crystal & symmetry & case & method & remark & result & experiment \\
\hline
AuLu$_2$O$_2$ & I4/mmm & - & r²SCAN & - & bulk resistivity at room temperature 19.6 micro-ohm cm & - \\
Zn$_5$CdSSe$_5$ & Cm & - & Stillinger-Weber (force field) & without LO-TO splitting & highest phonon wavenumber at q = 0 (without LO–TO splitting) 428 1/cm & - \\
Bi$_2$Cu$_2$O$_2$SSe & P4mm & - & r²SCAN+D3(BJ) & - & hole effective mass (harmonic mean over directions) 0.647 m₀ & - \\
PbCs$_2$BrCl$_2$I & Imm2 & - & PET-OMAD-S (machine-learned potential) & - & cell volume per atom 42.6 A^3/atom & - \\
AlLa$_3$S & Pm-3m & - & optB88-vdW & - & bulk modulus B 54 GPa & - \\
HfCs$_2$BrI$_5$ & I4mm & - & r²SCAN+SOC & - & cell volume per atom 44.5 A^3/atom & - \\
AuAgTi$_4$Zr$_6$ & I4/mmm & - & HISS & - & computed energy gap 0.00 eV & - \\
AgNaC$_2$ & P4/mmm & - & optB86b-vdW & - & lowest q = 0 optical phonon frequency ν$_{opt}$ (minus sign if imaginary) 99.11 1/cm & - \\
Ti$_2$Te & I4/mmm & - & LDA & - & DOS near E$_F$ (about ±0.2 eV) 0.803 states/eV per atom; average v$_F$ 3.601 10⁵ m/s & - \\
MoHf$_2$Sb & P4/mmm & - & HSE06 & - & computed energy gap 0.00 eV & - \\
VPt3 & Pm-3m & -3% uniaxial strain along [001] & r²SCAN & - & lowest q = 0 optical phonon frequency ν$_{opt}$ (minus sign if imaginary) 105.9 1/cm & - \\
zinc-blende CdS & F-43m & - & HSE06 & - & computed energy gap 2.14 eV & band gap = 2.42 eV (sphalerite, 298 K) \\